Simulation summary

Task: estimate the TASK result for AgO3Ta (space group R-3c).
Answer: calculated smallest vertical gap minus fundamental gap at the TASK level 0.08 eV

Task: estimate the r²SCAN result for AlLiS3Zn (space group P2_1).
Answer: volume per atom 19.7 Å^3/atom

Task: estimate the r2SCAN+rVV10 result for Zn4In3Ga3As6Te4 (space group P1).
Answer: donor level depth EC − ED (hydrogenic model) 4.8 meV, orbit radius of a donor electron in the hydrogenic model 113.4 Å and static dielectric constant for point-charge screening 13.3

Q: What does GGA-PBEsol give for Au3Cs2Se4 (space group Fmmm)?
A: The volume per atom is 30.3 Å^3/atom.

Q: What does r²SCAN give for H2ISc (space group P2_1/m)?
A: The ΔHf is -0.78 eV per atom.

Q: What does r2SCAN+U give for a (2-1-13)-oriented surface of Al3MoO6 (space group R3)?
A: The surface energy per unit area is 1.83 J m⁻².

Q: What does GGA-PBEsol give for Al3Si11C10N4 (space group P-4m2)?
A: The volume per atom is 10.3 Å^3/atom.

Q: What does r2SCAN+rVV10 give for Hg2MnTe4Zn (space group I-42m)?
A: The calculated band-gap energy is 0.75 eV.